* Ir5CrMo2 (space group Amm2), V_Cr (q = 0), supercell size: 32 atoms: HSE06 mean density of states in a window of roughly ±0.4 eV centred on E_F 0.505 states/eV per atom
* Al3Ni (space group Pnma), Si_Ni, substitution level 1/8: BEEF-vdW mean density of states in a window of roughly ±0.4 eV centred on E_F 0.275 states/eV per atom
* GaZn3Pd2Ir4Fe2Ti4 (space group Fmm2): HSE06 mean density of states in a window of roughly ±0.4 eV centred on E_F 0.195 states/eV per atom
* TaMo3S7Te (space group P3m1), As substituting for S (site 1 of 7), 1 in 28: optB88-vdW mean density of states in a window of roughly ±0.4 eV centred on E_F 0.247 states/eV per atom
* TaCrN (space group P31m): BEEF-vdW mean density of states in a window of roughly ±0.4 eV centred on E_F 0.748 states/eV per atom
* Zr3Ni4SiGe3 (space group Imm2): r²SCAN mean density of states in a window of roughly ±0.4 eV centred on E_F 0.417 states/eV per atom, formation energy referenced to the Immm phases of Zr3Ni4Ge4 and Zr3Ni4Si4 13.41 meV per atom
* 1T-VSe2, Ge_Se, substitution level 1/18: r2SCAN+D3(BJ) mean density of states in a window of roughly ±0.4 eV centred on E_F 0.580 states/eV per atom, spin polarisation near the Fermi level 61.54 %, net magnetic moment of the simulation cell (spin only) 11.39 μ_B, max. atomic spin moment m_s 1.539 μ_B
* MoP (space group P3m1), La substituting for Mo, 1 in 18: PBEsol mean density of states in a window of roughly ±0.4 eV centred on E_F 0.429 states/eV per atom
* InPt4La2Si3 (space group P-4m2), V_Si (q = 0) (4-fold site), supercell size: 30 atoms: PBEsol mean density of states in a window of roughly ±0.4 eV centred on E_F 0.585 states/eV per atom
* Al7Cu (space group P1), Cu_Al (q = 0) (next to 12 Al), supercell size: 32 atoms: HSE03 mean density of states in a window of roughly ±0.4 eV centred on E_F 0.300 states/eV per atom
* Ir3Si (space group I4/mcm), Li_Si, substitution level 1/8: HSE06 mean density of states in a window of roughly ±0.4 eV centred on E_F 0.435 states/eV per atom
* Cu5Co3Ru2 (space group P-6m2): r2SCAN+rVV10 mean density of states in a window of roughly ±0.4 eV centred on E_F 0.670 states/eV per atom, spin polarisation near the Fermi level -9.21 %, max. atomic spin moment m_s 1.813 μ_B
* ordered LaIn0.2Al0.8 (space group P4/mmm), V_La (q = 0) (site 3 of 3), supercell size: 40 atoms: HSE12s mean density of states in a window of roughly ±0.4 eV centred on E_F 0.496 states/eV per atom
* rock-salt TiN (space group Fm-3m), Na_Ti, substitution level 1/27: PBEsol mean density of states in a window of roughly ±0.4 eV centred on E_F 0.375 states/eV per atom
* Co3YLa7 (space group P3): HSEsol mean density of states in a window of roughly ±0.4 eV centred on E_F 0.899 states/eV per atom
* Nb2B3 (space group C2/c), Al_B (site 1 of 3), substitution level 1/30: PBEsol mean density of states in a window of roughly ±0.4 eV centred on E_F 0.286 states/eV per atom
* Zr3Nb2Sn3 (space group P63/mcm), neutral Sn interstitial, 32-atom cell: LAK mean density of states in a window of roughly ±0.4 eV centred on E_F 0.507 states/eV per atom
* SrRh2SiGe (space group Cmme), Al substituting for Si, 1 in 6: HSE12s mean density of states in a window of roughly ±0.4 eV centred on E_F 0.335 states/eV per atom
* HfV6P4 (space group P-6m2): r²SCAN (remark: doubtful: the average over energy may be far from the value at the Fermi level itself, and can even change the other way) mean density of states in a window of roughly ±0.4 eV centred on E_F 0.787 states/eV per atom
* Hf3C2 (space group C2/m): r²SCAN mean density of states in a window of roughly ±0.4 eV centred on E_F 0.439 states/eV per atom
* SnHgLa4Ag2 (space group Pmmm), Pb_Sn, substitution level 1/4: r²SCAN mean density of states in a window of roughly ±0.4 eV centred on E_F 0.905 states/eV per atom
* YPt6Ga (space group P4/mmm), neutral Ga-on-Y antisite, 32-atom cell: PBEsol mean density of states in a window of roughly ±0.4 eV centred on E_F 0.579 states/eV per atom
* CsNiAs (space group P-1): PBEsol mean density of states in a window of roughly ±0.4 eV centred on E_F 0.594 states/eV per atom
* WAu3 (space group Fm-3m): PBEsol mean density of states in a window of roughly ±0.4 eV centred on E_F 1.072 states/eV per atom